- anatase titanium dioxide in #141, substitutional vanadium impurity at the Ti site, charge -1, spin 1, about C2v symmetry, nucleus: V with 6 O at 1.93 to 2.07 Å, part of the defect and with the most spin: PBEsol on HSE06 geometries (remark: not checked against measurements) quadrupole coupling constant e²qQ/h for ⁵¹V 5.71 MHz
- 4H-silicon carbide, complex formed by a substitutional P impurity at the Si site and a substitutional vanadium impurity at the Si site, 4H polytype, charge +1, spin 1/2, on the quasi-cubic site of Si and the quasi-cubic site of Si, about C1 symmetry, nucleus: V with 4 C at 1.95 to 2.00 Å, part of the defect and with the most spin: r2SCAN on HSE06 geometries (remark: not checked against measurements) quadrupole coupling constant e²qQ/h for ⁵¹V -5.53 MHz
- rutile SnO2 in P42/mnm, vanadium (V, which isn't a vacancy) on Sn's site, charge 0, spin 1/2, about D2h symmetry, nucleus: V with 6 O at 1.95 to 1.97 Å, part of the defect and with the most spin: PBEsol on HSE06 geometries (remark: not checked against measurements) quadrupole coupling constant e²qQ/h for ⁵¹V -5.72 MHz
- sinoite (disilicon dinitride oxide), substitutional vanadium impurity at the Si site, charge -2, spin 3/2, about C1 symmetry, nucleus: V with 1 O at 1.92 Å and 3 N at 2.04 to 2.05 Å, part of the defect and with the most spin: HSE06 (remark: not checked against measurements) quadrupole coupling constant e²qQ/h for ⁵¹V 7.95 MHz, quadrupolar asymmetry parameter ηQ 0.45